Calculated properties

Task: estimate the transition-state theory on r²SCAN-D4//PBE0-D3(BJ) result for the gas-phase reaction InH2(iPr) → InH3 + propene (remark: not checked against measurements).
Answer: lg(k∞/s⁻¹) at T = 200 °C -1.5, lg(k∞/s⁻¹) at T = 300 °C 1.0 and lg(k∞/s⁻¹) at T = 400 °C 2.8

Task: estimate the transition-state theory on r²SCAN-D4//PBE0-D3(BJ) result for the gas-phase reaction SiMe3(tBu) → SiHMe3 + Me2C=CH2 (remark: not checked against measurements).
Answer: lg(k∞/s⁻¹) at T = 200 °C -26.0, lg(k∞/s⁻¹) at T = 300 °C -19.1 and lg(k∞/s⁻¹) at T = 400 °C -14.3

Q: What does transition-state theory on ωB97M(2)//PBE0-D3(BJ) give for the gas-phase reaction Ta(iBu)F4 → TaHF4 + Me2C=CH2 (remark: not checked against measurements; the saddle lies below the separated products)?
A: The lg(k∞/s⁻¹) at T = 200 °C is -0.3, the lg(k∞/s⁻¹) at T = 300 °C is 2.0 and the lg(k∞/s⁻¹) at T = 400 °C is 3.6.

Q: What does transition-state theory on CCSD(T)//ωB97M-V give for the gas-phase reaction Ti(NHMe)4 → TiH(NHMe)3 + HN=CH2 (remark: not checked against measurements; the saddle lies below the separated products)?
A: The lg(k∞/s⁻¹) at T = 200 °C is -8.2, the lg(k∞/s⁻¹) at T = 300 °C is -4.6 and the lg(k∞/s⁻¹) at T = 400 °C is -2.0.